First-principles data

hafnium zirconium silicide (Hf5ZrSi3) (Amm2) was studied in DFT (r2SCAN), where its average distance between Zr and its 11 nearest neighbours equals 3.045 angstrom.